| crystal | space group | system | method | remark | result |
|---|---|---|---|---|---|
| Zr₅AgSn₃ | P6₃/mcm, #193 | - | HSE06 | - | density of states N(E) averaged over approximately EF ± 0.4 eV 0.532 states/eV per atom; Voigt–Reuss–Hill shear modulus 61.15 GPa; E_VRH 156.3 GPa; C11 214.7 GPa; C12 87.90 GPa; C13 58.42 GPa |
| MnFeSi | P3m1, #156 | neutral vacant Si site (VSi) (next to 5 Fe and 3 Mn), 36-atom cell | SCAN | not the ground state; doubtful: the moment doesn't fit the electron count, so bands are partly filled on this k-mesh | M_tot per cell 28.62 μB; highest spin moment of any atom 3.266 μB |
| CrB-type ScGa(100) slab | - | 15.8 Å film | PBEsol | - | surface energy γ 1.64 J/m2 |
| Ti₆AlSn | P3̄m1, #164 | - | vdW-DF3-opt1 | doubtful: it includes the strain energy of another functional's geometry | formation enthalpy -0.30 eV/atom |
| K₂PdH₆ | Fm3̄m, #225 | - | r2SCAN | - | formation enthalpy -0.29 eV/atom |
| Nb₂RhCo | P4/mmm, #123 | - | PBEsol | - | C33 381.1 GPa; C44 106.0 GPa; Poisson's ratio from the Hill-averaged bulk and shear moduli 0.363; vL (polycrystal) 5.746 km/s; transverse elastic wave velocity in the polycrystal 2.667 km/s; Debye temperature from elastic constants 367.1 K |
| Eu4Zn7CuGa8 | I-42m | - | PET-OMat-S (machine-learned potential) | not the ground state | formation enthalpy -0.39 eV/atom |
| Pt₁₂GaSn₃ | P4/mmm, #123 | neutral vacant Sn site (VSn) (site 1 of 2), 32-atom cell, from the pure elements | PBEsol | - | E_f 2.88 eV |
| HfTeH₂(112̄0) slab | R3m, #160 | 10.6 Å film | LAK | - | E_vac − E_CBM 3.65 eV |
| V₁₂MnAl₃ | Pmmm, #47 | neutral vacant Al site (Va_Al) (site 2 of 2), 32-atom cell | HSE06 | - | density of states N(E) averaged over approximately EF ± 0.4 eV 0.824 states/eV per atom |
| TaMnFe₂Co₄As₄ | Pm, #6 | - | r2SCAN | - | formation enthalpy -0.22 eV/atom |
| elpasolite-type K₂LiFeF₆ | - | Br on the F site (BrF), 1 in 24 | LDA+U | - | M_tot per cell 20 μB; highest spin moment of any atom 4.285 μB |